First-principles data

ordered InAs₀.₇₅Sb₀.₂₅ (R3m, #160) by r²SCAN → ρ 5.549 g/cc, average nearest-neighbour interatomic distance 2.665 Å, unit-cell parameter a 4.399 Å, c lattice constant 43.16 Å, average distance from the In site to its 4 nearest neighbors 2.697 Å
ordered Mg₀.₄Zn₀.₆S₀.₆Se₀.₄ (Cm, #8) by HSE → ρ 3.717 g/cc, average nearest-neighbour interatomic distance 2.399 Å, unit-cell parameter a 13.27 Å, b lattice parameter 3.966 Å, c lattice constant 9.776 Å, conventional unit-cell parameter β 119.9 deg
MgIrSb (F4̄3m, #216) by r²SCAN → ρ 9.350 g/cc, average nearest-neighbour interatomic distance 2.692 Å, unit-cell parameter a 6.217 Å, average distance from the Ir site to its 8 nearest neighbors 2.692 Å
Fr₂Ga₂Sb₂O (C2/m, #12) by HSE → ρ 6.226 g/cc, average nearest-neighbour interatomic distance 2.563 Å, unit-cell parameter a 12.97 Å, b lattice parameter 4.459 Å, c lattice constant 9.078 Å, conventional unit-cell parameter β 120.9 deg